WC run on Pb3SSe2 (P-3m1) (remark: doubtful: the gap is so narrow that the bands may be inverted) finished: hole mass (harmonic mean over directions) = 0.113 m_e
mBEEF run on SrOsFeS6 (P-31m, no. 162) (remark: doubtful: it includes the strain energy of another functional's geometry) finished: energy of formation = -0.4 eV/atom
DFT-HSE06 run on Mn2SeTe (P3m1) (remark: not the ground state) finished: shear modulus (Hill average) = 13.68 GPa, Young's modulus (Hill average) = 37.29 GPa, elastic constant C11 = 64.88 GPa, elastic constant C12 = 37.65 GPa, elastic constant C13 = 33.69 GPa, elastic constant C33 = 68.62 GPa
BLYP+SOC run on Pt2PdNi3 (P2/m, no. 10) finished: density of states within about 0.2 eV of the Fermi level = 1.581 states/eV per atom, largest spin moment on one atom = 0.628 μB, largest orbital moment on one atom, in size = 0.094 μB